First-principles data

## Fe6Co2MnNi (P4mm), P4mm order with 14% unlike pairs
PBEsol results
density of states within about 0.4 eV of the Fermi level: 1.085 states/eV per atom
spin polarisation near the Fermi level: -19.15 %
largest spin moment on one atom: 2.735 μB
energy relative to the P4mm order with 0% unlike pairs: 2.721 meV/atom